Within r²SCAN, a Ga dangling bond (backed by three As) near the interface of HfO2 on GaAs(110) (0.9 Å into the GaAs from interface 2, the lower (110) face of GaAs against HfO2, Fermi level at the VBM of GaAs, against H2 molecules) (remark: one site in one model; not checked against measurements) is found to have a formation energy from the H-passivated site (charge +1) of -0.05 eV, a formation energy from the H-passivated site (charge 0) of 0.76 eV and a formation energy from the H-passivated site (charge -1) of 1.66 eV.

Within r²SCAN-D4//PBE0-D3(BJ), the gas-phase reaction Zn(OiPr)2 + H2O → Zn(OH)(OiPr) + iPrOH (remark: not checked against measurements) is found to have a reaction enthalpy at 298 K of 2.6 kJ/mol.

Within rev-vdW-DF2//r²SCAN+rVV10, the reaction [C5H13O2Si]* + Ru(tmm)(CO)3 → [C5H13O2Si]Ru(tmm)(CO)2* + CO (Ru(tmm)(CO)3 = tricarbonyl(trimethylenemethane)ruthenium) at a full inhibitor layer of trimethoxy(propyl)silane (bound by Si(nPr)(OMe)3 + H* → SiC5H13O2* + CH4O; 2.8 per nm²) on amorphous SiO2 surface bearing 4.1 OH groups per nm² (1.45 nm² cell) (remark: not checked against measurements; one patch of a glass that a learned potential made; the separated products may be too high; the slab has a lower form) is found to have a reaction energy (from the separated reactants to the separated products) of 1.41 eV.

Within ωB97X-D3(BJ), gaseous H2 (name: hydrogen) is found to have a zero-point energy of 0.275 eV and a harmonic wavenumber of 4442 cm-1.